Simulation summary

compound & case & functional & remark & bulk-referenced electron affinity (average of the two surfaces) [eV] \\
\hline
m-HfO2 (110) slab in vacuum (P21/c, 8 cation layers) & O adatoms bound as peroxide, 3 per 38 Å² on each surface & r2SCAN+rVV10 & not checked against measurements; the k-mesh can miss a band edge & 3.43 \\
free-standing (110) slab of tetragonal (P42/nmc) Hf0.5Zr0.5O2 with 6 cation layers & 3.6 x 3.6 x 5.2 Å reference cell for hkl, interleaved Hf and Zr planes, top and bottom surfaces each with 2 NH3 adsorbed per 26 Å² cell & HSE06 on r2SCAN+rVV10 geometries & not checked against measurements; it may have no barrier to the lower form; sensitive to the arrangement of H; only metastable; the k-mesh can miss a band edge & 0.29 \\
a free-standing (011) film of 8 cation layers cut from antipolar orthorhombic (Pbca) ZrO2 & indexed on a 10.1 × 5.3 × 5.1 Å cell, bare & r2SCAN+rVV10 & not checked against measurements; the k-mesh can miss a band edge & 2.54 \\